Calculated properties

bare TiN(100), reaction Mo(NtBu)2(NMe2)2 → Mo(NtBu)2(NMe2)* + NMe2* (Mo(NtBu)2(NMe2)2 = bis(tert-butylimido)bis(dimethylamido)molybdenum) at a full inhibitor layer of pyridine (bound by pyridine → C5H4N* + ½ H2; 4.5 per nm²), less one molecule per cell,, 1.78 nm² cell by rev-vdW-DF2//r²SCAN+rVV10 (remark: not checked against measurements; from a constrained structure, not a true saddle) => transition-state energy relative to the separated reactants 0.82 eV, surface reaction barrier starting from the adsorbed state 1.44 eV, inhibitor-induced shift in transition-state energy (inhibited minus uninhibited surface, each at its best site) 2.99 eV
amorphous Si3N4 surface with 4.3 NH2 nm⁻² and 4.3 NH nm⁻², reaction N-[C2H6ClSi]* + MoCl5 → N-MoCl4* + [C2H6ClSi]Cl at a full inhibitor layer of dichlorodimethylsilane (bound by SiMe2Cl2 + H* → SiC2H6Cl* + HCl; 2.6 per nm²), lateral cell area: 1.16 nm² by HSE06-D3(BJ)//r²SCAN+rVV10 (remark: not checked against measurements; from a constrained structure, not a true saddle; its edge-sharing tetrahedra may be unusually reactive; one patch of a glass that a learned potential made; the slab has a lower form) => transition-state energy relative to the separated reactants 2.88 eV
pristine W(110), reaction Hf(NMe2)4 → C8H23HfN4* + H* (by C-H scission; Hf(NMe2)4 = tetrakis(dimethylamido)hafnium) at a full inhibitor layer of 1,3-dimethylimidazol-2-ylidene (bound by IMe → C5H7N2* + ½ H2; 3.4 per nm²), less one molecule per cell,, lateral cell area: 1.48 nm² by optB88-vdW//r²SCAN+rVV10 (remark: not checked against measurements) => transition-state energy relative to the separated reactants -0.38 eV, surface reaction barrier starting from the adsorbed state 0.79 eV, inhibitor-induced shift in transition-state energy (inhibited minus uninhibited surface, each at its best site) 2.54 eV, reaction energy to the adsorbed products, relative to the separated reactants -1.21 eV
pristine Cu(111), reaction [C5H7O2]* + Hf(OiPr)4 → OiPr* + [C5H7O2]Hf(OiPr)3* (Hf(OiPr)4 = tetraisopropoxohafnium) at a full inhibitor layer of acetylacetone (enol) (bound by Hacac → C5H7O2* + ½ H2; 2.7 per nm²), lateral cell area: 1.48 nm² by r²SCAN+rVV10 (remark: not checked against measurements; an unconfirmed saddle) => transition-state energy relative to the separated reactants -0.24 eV, surface reaction barrier starting from the adsorbed state 0.76 eV
OH-terminated amorphous HfO2 (6.7 OH nm⁻²), reaction MoO2Cl2 → MoO2Cl* + Cl* at a full inhibitor layer of 3-hexyne (bound by hexyne + H* → C6H11*; 2.5 per nm²), lateral cell area: 1.19 nm² by optB88-vdW//r²SCAN+rVV10 (remark: not checked against measurements; from a constrained structure, not a true saddle; one patch of a glass that a learned potential made; the true top may be higher) => transition-state energy relative to the separated reactants -0.45 eV, inhibitor-induced shift in transition-state energy (inhibited minus uninhibited surface, each at its best site) 1.07 eV
SiO2(101) surface (α-cristobalite) bearing 4.9 OH/nm² as single silanols, reaction O-Ru(EtCp)* + O3 → O-Ru(EtCpO3)* (oxidant's insertion; following O-H* + Ru(EtCp)(dmpd) → O-Ru(EtCp)* + Hdmpd; the grafted Ru is bonded to one O and one OH of the surface; dmpd = 2,4-dimethylpentadienyl), 1.63 nm² slab cell by RPBE//r²SCAN+rVV10 (remark: not checked against measurements; a spin crossing wasn't calculated; its electronic state is in doubt; one determinant describes ozone poorly) => transition-state energy relative to the separated reactants 0.40 eV, ΔE‡_rev 0.54 eV
OH-terminated amorphous Al2O3 (7.2 OH nm⁻²), reaction O-[C3H9Si]* + MoO2Br2 → O-MoO2Br* + [C3H9Si]Br at a full inhibitor layer of (dimethylamino)trimethylsilane (bound by SiMe3(NMe2) + H* → SiC3H9* + C2H7N; 2.7 per nm²), less one molecule per cell,, lateral cell area: 1.11 nm² by r²SCAN+rVV10 (remark: not checked against measurements; one patch of a glass that a learned potential made; the slab has a lower form) => transition-state energy relative to the separated reactants 0.16 eV, surface reaction barrier starting from the adsorbed state 1.59 eV, reaction energy to the adsorbed products, relative to the separated reactants -0.87 eV, ΔEr for non-interacting reactants going to non-interacting products -0.33 eV
pristine Ru(0001), reaction Hf(NEtMe)4 → C12H31HfN4* + H* (by C-H scission; Hf(NEtMe)4 = tetrakis(ethylmethylamido)hafnium) at a full inhibitor layer of acetylacetone (enol) (bound by Hacac → C5H7O2* + ½ H2; 2.5 per nm²), less one molecule per cell,, lateral cell area: 1.57 nm² by rev-vdW-DF2//r²SCAN+rVV10 (remark: not checked against measurements) => transition-state energy relative to the separated reactants -0.33 eV, surface reaction barrier starting from the adsorbed state 0.78 eV, inhibitor-induced shift in transition-state energy (inhibited minus uninhibited surface, each at its best site) 2.37 eV
pristine Mo(110), reaction MoCp2H2 → C10H11Mo* + H* (by C-H scission; MoCp2H2 = bis(cyclopentadienyl)dihydridomolybdenum) at a full inhibitor layer of bis(dimethylamino)dimethylsilane (bound by SiMe2(NMe2)2 → SiC6H17N2* + ½ H2; 2.0 per nm²), lateral cell area: 1.54 nm² by r²SCAN+rVV10 (remark: not checked against measurements; the inhibitors move aside, over an unknown barrier; the top may be a constrained point on the way into the layer) => transition-state energy relative to the separated reactants 0.78 eV, inhibitor-induced shift in transition-state energy (inhibited minus uninhibited surface, each at its best site) 3.88 eV
porous organosilicate glass (SiCOH) with two methyl groups to three Si (modelled as Si27C18O45H54), reaction Si-CH3 + H2O → Si-OH + CH4 of one molecule with one Si-CH3 bond, at one 1.84 Å bond picked as typical, with the attacked Si bonded to 3 O and 1 C, and the leaving C to 3 H and 1 Si at angles of 110°, 111° and 111° to the bond by r²SCAN+rVV10 (remark: barely checked against measurements; the glass is a bond-switching model; probably about 0.2 eV too low, to judge by coupled cluster on molecules) => transition-state energy relative to the gas-phase molecule and pristine glass 1.82 eV, barrier height from the molecule's lowest-energy configuration adjacent to the bond 2.30 eV